the study of a defect in HSE06 (with r²SCAN's lattice and size correction) run on Ca4ZrN4 [P-1], H on N's site finished: EC − ED (HSE06) = 0.43 eV, depth of the deepest CTL from the closest band edge (HSE06 hybrid functional) = 0.65 eV
r2SCAN run on TiGe2 [P6222], (10-10) face finished: work function φ = 3.98 eV
r2SCAN run on BiPtS [P213], (201) face finished: work function φ = 4.66 eV
r2SCAN run on Au6CdZn3 [P21/m] finished: shear modulus = 22 GPa, elastic modulus = 63 GPa